A (110)-oriented surface of RuSc4Mg3 [P4/mmm] (film thickness 4.5 Å) was studied in DFT (PBEsol), where its density of states within about 0.2 eV of the Fermi level equals 0.997 states/eV per atom.
A (11-20)-oriented surface of NbTiCAs [P-6m2] (film thickness 8.1 Å) was studied in rMS-RPBEl, where its density of states within about 0.2 eV of the Fermi level equals 0.460 states/eV per atom.
Within DFT (PBEsol), NiMn [Pmma] is found to have a lattice constant a of 3.944 Å, a lattice constant b of 2.401 Å, a lattice constant c of 4.334 Å, a density of 9.192 g/cm³, a mean distance to the nearest neighbour of 2.377 Å and a mean distance from Ni to its 12 nearest neighbours of 2.443 Å.
A neutral B interstitial in Hf2ZrAgN [P4/mmm] (30-atom cell) was studied in DFT (r2SCAN), where its density of states within about 0.4 eV of the Fermi level equals 0.441 states/eV per atom.
Within DFT (r2SCAN), a (110)-oriented surface of AlCsSe2 [Ama2] (film thickness 8.3 Å) is found to have an electron affinity of 2.42 eV.
A (110)-oriented surface of Co3WTi4 [P4/mmm] (film thickness 10.7 Å) was studied in BEEF-vdW, where its density of states within about 0.2 eV of the Fermi level equals 0.981 states/eV per atom.
Within r2SCAN+D3(BJ), a 2D form of Te2SeO7 [Pmn2_1] (thickness of 2 layers) is found to have a hole mass (harmonic mean over directions) of 1.342 m_e.
A (11-20)-oriented surface of GaMn4C2As [P-6m2] (film thickness 4.4 Å) was studied in DFT-LDA, where its magnetic moment equals 1.07 μB/atom.